Simulation summary

crystal	case	functional	remark	result
Rh(111) with adsorbed SiH2 and no other surface species or termination layer	intact molecule, surface coverage 1.01 nm^-2	vdW-DF2	partly dissociated, with a bond stretched by over 18%; at best metastable, as a reacted form is lower in r2SCAN+rVV10	shortest Si(adsorbate)-Rh(surface) bond length 2.34 Å
SiH3Cl adsorbed on Si-terminated MnP-type RhSi(011) (axes b < a < c)	-	rev-vdW-DF2	some starts fell apart, so it may be short-lived	shortest adsorbate-to-substrate Si–Rh bond distance 2.43 Å; shortest adsorbate-to-substrate H–Rh bond distance 1.66 Å; longest Si–H bond in the adsorbed species 1.82 Å; Si–Cl bond length in the adsorbate 2.12 Å